{"compound": "Cd15Ge8P32PbSi8", "space_group": "P-4, tetragonal", "method": "r2SCANh", "cell volume per atom [Å³ per atom]": 21.9}
{"compound": "CoPV", "space_group": "P-62m, hexagonal", "method": "r2SCAN", "cell volume per atom [Å³ per atom]": 11.3}